Computed values

- TiRh4Zn2Mg [P4/mmm]: PET-OMat-S (machine-learned potential) ΔHf -0.6 eV/atom
- Sc2CH2 [P-3m1]: rVV10 ΔHf -0.7 eV/atom